Simulation summary

We ran BEEF-vdW on Hf3Si (#63) and found that its mean atomic volume is 19.4 Å^3/atom.
We ran PBEsol on CoNiGe2 (#11) and found that its mean atomic volume is 12.5 Å^3/atom.